ZrPd2 [I4/mmm], (101) surface, ending in Pd over Zr
functional: r2SCAN
mean of the two principal surface stresses (tension positive): 1.7 N/m

YCuSe2 (1 0 0) [C2/m], top layer Cu, then Se
functional: r2SCAN
mean of the two principal surface stresses (tension positive): -0.1 N/m

Ca13Rh2 [P-1], (10-3) surface, ending in Ca13Rh2 over Ca13Rh2
functional: r2SCAN
mean of the two principal surface stresses (tension positive): 0.3 N/m

Na2Zn2O3 (1 0 -2) [P21/c], top layer Na, then Zn
functional: r2SCAN
mean of the two principal surface stresses (tension positive): 0.4 N/m

ZrAl3-type Pd3In (1 0 1) [I4/mmm], top layer half a plane of Pd, then Pd, Pd and In
functional: r2SCAN
mean of the two principal surface stresses (tension positive): 1.1 N/m

Sc5TiZn6 (0 1 0) [Cmmm], top layer Sc2Zn2, then ScTiZn2
functional: r2SCAN
mean of the two principal surface stresses (tension positive): 1.2 N/m

Y2Cr2C3 [C2/m], (001) surface, ending in Y over C
functional: r2SCAN
mean of the two principal surface stresses (tension positive): 1.1 N/m

MnPSe3 (01-12) [R-3], top layer half a plane of Se, then Mn, 2 Se and P
functional: r²SCAN+rVV10
mean of the two principal surface stresses (tension positive): 0.3 N/m

CrH2 [I4/mmm], (110) surface, ending in half a plane of H over Cr
functional: r2SCAN
mean of the two principal surface stresses (tension positive): 1.6 N/m

Mn [P4132], (100) surface, ending in 2 Mn over Mn
functional: r2SCAN
mean of the two principal surface stresses (tension positive): 0.5 N/m

La3P2Te (10-12) [P-3m1], top layer La, then LaP2Te
functional: r²SCAN+rVV10
mean of the two principal surface stresses (tension positive): 1.0 N/m

Ni2Ge (0 0 1) [Pnma], top layer Ni, then Ge
functional: r2SCAN
mean of the two principal surface stresses (tension positive): 4.7 N/m